DFT results

crystal & symmetry & system & functional & remark & result \\
\hline
arsenic selenide & - & 2D sheet & DFT (PBEsol) & - & electron affinity 3.8 eV \\
ScInGa4Al6N12 & P1 & - & r2SCAN meta-GGA & - & density 4.650 g/cm³; mean distance to the nearest neighbour 1.911 Å; lattice constant a 6.060 Å; lattice constant b 6.061 Å; lattice constant c 8.511 Å; mean distance from In to its 4 nearest neighbours 2.122 Å \\
zinc-blende AlAs & F-43m & neutral Al vacancy, 54-atom cell & DFT (PBEsol) & doubtful: the moment doesn't fit the electron count, so bands are partly filled on this k-mesh & net spin moment of the cell 1.25 μB; largest spin moment on one atom 0.213 μB \\
LaY3Se4 & Pm-3m & Zr_La center, substituted fraction x = 1/4 & DFT-LDA & - & density of states within about 0.4 eV of the Fermi level 0.520 states/eV per atom \\